First-principles data

Within DFT (r2SCAN), the (001) surface of Cu3GaAl2Se6 (space group C2) (ending in CuAlSe2 over CuAlSe2 and CuAlSe2 and, on the other side, ending in CuGaSe2 over CuAlSe2 and CuGaSe2) is found to have a mean surface energy of 0.44 J/m² and a mean tensile surface stress averaged over directions of 0.5 N/m. The (100) face of ScMg2Ag intermetallic (space group No. 216) (ScMg-terminated, with MgAg beneath and, on the other side, MgAg-terminated, with ScMg beneath) was studied in DFT (r2SCAN), where its mean surface energy equals 1.14 J/m² and its mean tensile surface stress averaged over directions equals 1.6 N/m.